- Se on P's site in free-standing monolayer phosphorene: r2SCAN+rVV10 (remark: such values missed their lab check) (+/0) charge transition level above the VBM 0.05 eV, (+/0) charge transition level below the CBM 0.98 eV, defect level ε(+1/0) with respect to the vacuum level -5.15 eV, (0/-) charge transition level above the VBM 1.13 eV, (0/-) charge transition level below the CBM -0.10 eV, defect level ε(0/-1) with respect to the vacuum level -4.06 eV
- hcp Zn, geometry optimized at the r²SCAN level: HSE06 + Boltzmann transport with a constant mean free path (remark: not checked against measurements) [ρ(B) − ρ(0)]/ρ(0) (orbital, B ⊥ J, mean of three axes, Bλ = 100 T nm) 1.5 %, [ρ(B) − ρ(0)]/ρ(0) (orbital, B ⊥ J, mean of three axes, Bλ = 1000 T nm) 33 %, longitudinal orbital MR ratio [ρ(B) − ρ(0)]/ρ(0) at Bℓ = 100 T nm, three-axis mean 0.36 %, longitudinal orbital MR ratio [ρ(B) − ρ(0)]/ρ(0) at Bℓ = 1000 T nm, three-axis mean 11 %
- SiO$_{2}$ layer on Si$_{0.5}$Ge$_{0.5}$(001) strained to match silicon in-plane, Si dangling bond (backed by two Si and one Ge, a centre of the Pb family) near the interface, 0.9 Å into the Si0.5Ge0.5 from interface 1, total charge 0, reaction: Si• + H2 → Si-H + H: HISS (remark: one path at one site in one model; the released atom ends up bonded, not free; the reactants have a lower arrangement; the same calculation in HSE06 missed its lab check) energy of the initial state with respect to the neutral dangling bond plus free H$_{2}$ 0.09 eV
- gaseous ZnH(OMe), name: hydrido(methoxo)zinc: r2SCAN-D4//ωB97X-D3(BJ) (remark: not checked against measurements; the ion is at best metastable) EA_ad 0.05 eV, first VDE of the corresponding monoanion 0.93 eV
- bond scission step SiCl$_{2}$N(C(CH$_{3}$)(NCH$_{3}$))(CH$_{3}$)* → SiClN(C(CH$_{3}$)(NCH$_{3}$))(CH$_{3}$)* + Cl* on the Si termination of NiSi$_{2}$(111): rev-vdW-DF2 (remark: this method missed its lab check) activation barrier relative to the adsorbed reactant 0.27 eV
- CH$_{3}$Cl adspecies on the Al termination of CuAl$_{2}$(001) (theta phase): r2SCAN+rVV10//rev-vdW-DF2 (remark: the same calculation in rev-vdW-DF2 missed its lab check on binding energies) free energy of adsorption with harmonic vibrational contributions at 200 °C and 10 Pa 0.68 eV, free energy of adsorption with harmonic vibrational contributions at 300 °C and 10 Pa 0.88 eV, free energy of adsorption with harmonic vibrational contributions at 400 °C and 10 Pa 1.08 eV
- gas-phase dissociative ionization e⁻ + BMeBr → BMe⁺ + Br + 2 e⁻: ωB97M-V//ωB97X-D3(BJ) (remark: not checked against measurements) thermochemical reaction threshold ΔE(0 K) 11.91 eV
- clean amorphous InGaZnO$_{4}$ surface, N atom (in C9H17N2Zr; bonded to 2 C and Zr, and to Zn of the surface; one of 2 alike) of reacted ZrCp(NMe2)3 (split into C9H17N2Zr (on O and Zn) and C2H6N (on Ga)), surface coverage 0.86 nm⁻²: PBEsol ΔSCF on r2SCAN+rVV10 geometries (remark: not checked against measurements; one small patch, and a learned potential made the glass; other products may be lower) ΔBE(N 1s) relative to N bound to 2 C and Zr in CpZr(NMe2)3 vapor 1.62 eV
- a parallel bilayer of WS2 midway between AbA BcB and AbA CaC stacking, at +4% biaxial strain, sites lettered from the bottom, anions in capitals: optB86b-vdW (remark: not checked against measurements; sensitive to the choice of valence shells) energy relative to AbA BcB stacking 16.94 meV per unit cell, vertical separation between the closest atomic planes of neighboring layers 3.132 Å
- diamond cubic Si (Fd-3m), N on Si's site, neutral, 1 unpaired electron, N relaxed off the site, 1e20 defects/cm³: HSE06 (partly with r2SCAN force constants) + T-matrix and Boltzmann transport (remark: the same calculation in r2SCAN missed its lab check; leaves out scattering by the defect's spin or reorientation; from a small supercell, whose images affect the defect strongly) 300 K lattice thermal conductivity with phonon MFPs boundary-limited to 20 nm 13.0 W m⁻¹ K⁻¹, 300 K lattice thermal conductivity with phonon MFPs boundary-limited to 100 nm 24.9 W m⁻¹ K⁻¹, 300 K lattice thermal conductivity with phonon MFPs boundary-limited to 1000 nm 42.9 W m⁻¹ K⁻¹
- amorphous InGaZnO_x (In/Ga/Zn molar ratio 1/3/2), Ga atom (neighbours O at 1.83, 1.85 and 1.92 Å; H at 1.57 Å; nearest metal Ga at 2.88 Å; 1.57 Å from the defect) at an O vacancy holding one H (charge -1; as H on metal; the missing O was bonded to 1 In and 3 Ga; nearest metals Ga at 1.8 Å, Ga at 2.2 Å, In at 2.2 Å, Ga at 2.4 Å and Ga at 3.0 Å): r²SCAN (remark: not checked against measurements; a learned potential made the glass; metals trap two of the electrons, and in HSE06 such forms are almost never as stable as charge +1; includes a lasting rearrangement of the glass; without the cell's charged background, about 0.2 eV higher per unit of positive charge; with the core hole its sign may differ) initial-state chemical shift of the Ga 1s binding energy from its mean in the defect-free film 0.03 eV, initial-state Ga 1s core-level binding energy shift relative to the same atom in the defect-free structure -0.12 eV
- an isolated pair of neutral La and Hg atoms, lowest electronic state found, head-on collision, by centre-of-mass energy: scalar-relativistic LDA (remark: not checked against measurements) classical turning point at 1000 eV 0.781 Å, classical turning point at 3000 eV 0.577 Å
- I⁺ fragment ion production via e⁻ + ZrCl$_{3}$I → ZrCl$_{3}$ + I⁺ + 2e⁻ in the gas phase: B2GP-PLYP-D3(BJ)//ωB97X-D3(BJ) (remark: not checked against measurements; includes a large, rough spin-orbit shift) thermochemical reaction threshold ΔE(0 K) 13.83 eV
- Ge(100)-(2×1), with one H on each dimer atom, reaction Ge-H* + SiMe3(NMe2) → Ge-SiMe3* + HNMe2 (ligand exchange on a hydrogen-ended surface), 1.28 nm² cell: RPBE//r2SCAN+rVV10 (remark: not checked against measurements) adsorption energy prior to reaction, negative for binding 0.32 eV, E(separated products) − E(separated reactants) 0.15 eV, reaction energy from separated reactants to adsorbed products, before desorption 0.27 eV, E$_{des}$ of the gaseous product -0.12 eV
- corundum (Al$_{2}$O$_{3}$), O$_\text{i}$-O$_\text{i}$ associate, charge -1, spin 1/2, about C1 symmetry, nucleus: Al with 6 O at 1.84 to 2.04 Å, 1.85 Å from the atom with the most spin: r2SCAN on HSE06 geometries (remark: this charge is never the stable one; the isotropic part lacks core polarization) isotropic ²⁷Al HFCC -24.8 MHz, ²⁷Al anisotropic hyperfine constant b (A∥ = a + 2b) -0.86 MHz
- BCl$_{3}$ adsorbed on B-precovered Mo(321) with 23.4 B atoms per nm², supercell area of 1.11 nm²: rev-vdW-DF2 (remark: the surface itself rearranges; the layer rearranges into a lower form than its reference; an adsorbed state may be short-lived; the layer has a lower arrangement that the search missed) net Bader charge of the adsorbate -0.51 e, work function shift upon adsorption 0.07 eV, upper end of the adsorbate's harmonic vibrational spectrum 803 cm⁻¹
- InP (F-43m) with Be on 6.25% of the In sites (1.2×10²¹ cm⁻³), periodic array of neutral dopants, at the undoped r2SCAN+rVV10 lattice, no spin-orbit coupling: TASK on r2SCAN geometries (remark: not checked against measurements) Fermi level position below the valence band maximum 0.274 eV, Fermi level position below the conduction band minimum 2.093 eV
- AlN, O$_\text{N}$-v$_\text{N}$ associate, lowest-energy configuration for each charge state: DD-r2SCAN (remark: the pair may not be bound; not checked against measurements) lowest principal elastic dipole moment at charge +2 and E$_{F}$ = E$_{v}$ (positive sign: defect expands the lattice) -8.0 eV, middle eigenvalue of the elastic dipole tensor, charge state +2, E$_{F}$ at the valence band maximum (positive for lattice expansion) -6.6 eV, highest elastic dipole principal value for the defect with charge +2, Fermi level at the top of the valence band (expansion positive) 9.2 eV
- amorphous InGaZnO_x (In/Ga/Zn molar ratio 4/2/3), O atom (bonded to 1 In, 1 Ga and 1 Zn; 1.96 Å from the defect) at interstitial H (charge +1; as a hydroxyl; nearest metals Zn at 2.5 Å, In at 2.6 Å, In at 2.9 Å, In at 3.1 Å and Ga at 3.2 Å): LAK on r2SCAN geometries (remark: such values missed their lab check; a learned potential made the glass) C_Q (e²qQ/h) of ¹⁷O 3.78 MHz
- PhSH adsorbed on Ru(0001), with a quarter layer of O in hcp hollows (2×2), 0.99 intact molecules per nm²: vdW-DF2 (remark: not checked against measurements; at best metastable, as a reacted form is lower in r2SCAN+rVV10) adsorption energy, negative when adsorption is favourable -1.17 eV
- 4H-SiC (P6$_{3}$mc, no. 186), Cu$_\text{Si}$, 4H polytype, charge +1, spin 1, on the hexagonal site of Si, about C1 symmetry, nucleus: C with 3 Si at 1.87 Å and 1 Cu at 2.02 Å, with the most spin, mean of 2 alike: r2SCAN on HSE06 geometries (remark: in a test radical the isotropic part was over 25% off the all-electron value) A$_{iso}$(¹³C) 35.2 MHz, dipolar ¹³C hyperfine coupling constant T (A∥ = a$_{iso}$ + 2T) 17.3 MHz
- fluorinated silica glass (SiOF) at 7 at.% F (simulated as Si$_{36}$F$_{8}$O$_{68}$), reaction Si-O + H2 → Si-H + H-O of one molecule with one Si-O bond, lowest value found among bonds of this type: rev-vdW-DF2 on r2SCAN+rVV10 geometries (remark: barely checked against measurements; the glass is a bond-switching model; probably about 0.2 eV too low, to judge by coupled cluster on molecules) energy of the transition state with respect to the separated reactants (free molecule and glass) 2.10 eV
- SiF$_{3}$I(ads) on CoSi(100) with Co/Si termination: rev-vdW-DF2 (remark: this method missed its lab check on binding energies) free energy of adsorption with harmonic vibrational contributions at 200 °C and 10 Pa 0.50 eV, free energy of adsorption with harmonic vibrational contributions at 300 °C and 10 Pa 0.74 eV, free energy of adsorption with harmonic vibrational contributions at 400 °C and 10 Pa 0.98 eV
- amorphous In-Zn oxide (In:Zn = 1:2), In atom (neighbours O at 2.08, 2.08, 2.13, 2.13 and 2.18 Å; nearest metal Zn at 2.98 Å; 3.24 Å from the defect) at interstitial H (charge 0; as H on metal; nearest metals Zn at 1.8 Å, Zn at 1.8 Å, Zn at 1.9 Å, Zn at 2.8 Å and In at 3.2 Å): LAK on r2SCAN geometries (remark: a learned potential made the glass; the isotropic part lacks core polarization; this form is never the stable one in HSE06) ¹¹⁵In isotropic hyperfine coupling constant -40.0 MHz, principal value of A(¹¹⁵In) with the smallest magnitude -39.6 MHz, A$_{mid}$(¹¹⁵In) (hyperfine principal value of intermediate magnitude) -40.0 MHz, largest-magnitude principal value of the ¹¹⁵In hyperfine tensor -40.4 MHz